Simulation summary

Q: What does DFT (r2SCAN) give for Zr4CN3 (No. 65)?
A: The mean surface energy of the equilibrium shape is 1.63 J/m², the flatness of the equilibrium shape is 1.01, the elongation of the equilibrium shape is 1, the sphericity of the equilibrium shape is 0.81 and the formation energy of a 5 nm particle is -1.556 eV per atom.

Q: What does DFT (r2SCAN) give for Zr6In2N (Fm-3m)?
A: The computed band gap is 0.00 eV.